Simulation summary

Compound	System	Theory	Remark	Result
amorphous Si3N4 with 4.3 NH2 and 4.3 NH per nm²	MoOF4 adsorbed on a full inhibitor layer of acetylacetone (enol) (bound by Hacac + NH2* → C5H7O2* + NH3; 3.4 per nm²), 1.16 nm² cell	transition-state theory on optB88-vdW//r²SCAN+rVV10	not checked against measurements; one patch of a glass that a learned potential made; the slab has a lower form; with estimated vibrations	Arrhenius activation energy Ea,des for desorption of the intact molecule, T = 400 °C 1.18 eV; base-10 logarithm of the rate constant for desorption of the intact molecule in s⁻¹ at 250 °C 4.5; base-10 logarithm of the rate constant for desorption of the intact molecule in s⁻¹ at 400 °C 7.1; base-10 logarithm of the rate constant for desorption of the intact molecule in s⁻¹ at 550 °C 8.7
amorphous SiO2 surface with an OH density of 4.1 nm⁻²	bis(ethylcyclopentadienyl)ruthenium adsorbed on a full inhibitor layer of butyl(dimethylamino)dimethylsilane (bound by SiMe2(nBu)(NMe2) + H* → SiC6H15* + C2H7N; 2.1 per nm²), 1.45 nm² supercell	transition-state theory on r²SCAN+rVV10	not checked against measurements; one patch of a glass that a learned potential made; the slab has a lower form; with estimated vibrations	Arrhenius activation energy Ea,des for desorption of the intact molecule, T = 250 °C 0.62 eV; log10(ν_des / s⁻¹) for desorption of the intact molecule at 250 °C 18.2; base-10 logarithm of the rate constant for desorption of the intact molecule in s⁻¹ at 150 °C 10.9; base-10 logarithm of the rate constant for desorption of the intact molecule in s⁻¹ at 250 °C 12.3
clean W(110)	bis(ethylcyclopentadienyl)ruthenium adsorbed on a full inhibitor layer of pyridine (bound by pyridine → C5H4N* + ½ H2; 4.7 per nm²), less one molecule per cell,, 1.48 nm² supercell	transition-state theory on optB88-vdW//r²SCAN+rVV10	not checked against measurements; with estimated vibrations	Arrhenius activation energy Ea,des for desorption of the intact molecule, T = 250 °C 1.05 eV; base-10 logarithm of the rate constant for desorption of the intact molecule in s⁻¹ at 150 °C 5.7; base-10 logarithm of the rate constant for desorption of the intact molecule in s⁻¹ at 250 °C 8.1; base-10 logarithm of the rate constant for desorption of the intact molecule in s⁻¹ at 350 °C 9.7
amorphous Al2O3 surface with an OH density of 7.2 nm⁻²	MoCl5 adsorbed on a full inhibitor layer of isopropanol (bound by iPrOH + OH* → C3H7O* + H2O; 3.6 per nm²), less one molecule per cell,, 1.11 nm² supercell	transition-state theory on optB88-vdW//r²SCAN+rVV10	not checked against measurements; one patch of a glass that a learned potential made; the slab has a lower form; with estimated vibrations	Arrhenius activation energy Ea,des for desorption of the intact molecule, T = 400 °C 0.99 eV; base-10 logarithm of the rate constant for desorption of the intact molecule in s⁻¹ at 250 °C 9.7; base-10 logarithm of the rate constant for desorption of the intact molecule in s⁻¹ at 400 °C 11.8; base-10 logarithm of the rate constant for desorption of the intact molecule in s⁻¹ at 550 °C 13.2